Simulation summary

Ge dangling bond (backed by two Ge and one O) with added OH near the interface of SiO2 on Ge(001), 0.6 Å from interface 1 on the Ge side by r²SCAN (remark: one site in one model; shallow levels aren't counted; a lower structure may be missing) → stable defect charge state q from VBM to CBM of Ge 0.00 e
dangling bond of Ge3≡Ge• type near the Ge(001)/GeO$_2$ interface (model 2), 2.3 Å from interface 1 on the Ge side by HSE06 (remark: one site in one model; shallow levels aren't counted) → stable defect charge state q from VBM to CBM of Ge -1 e
dangling bond on a Ge atom back-bonded to three Ge atoms, with H added, near the interface between Al$_2$O$_3$ and Ge(001), 0.5 Å deep in Ge, interface 2, bottom Ge(001)/Al$_2$O$_3$ interface by r²SCAN (remark: one site in one model; shallow levels aren't counted; a lower structure may be missing) → stable defect charge state q from VBM to CBM of Ge 0.00 e